First-principles data

crystal & space group & system & theory & electron effective mass [m_0] \\
\hline
2H-WSSe & P63mc & -1% biaxial strain in the (0001) plane & PBE+D3(BJ) & 0.44 \\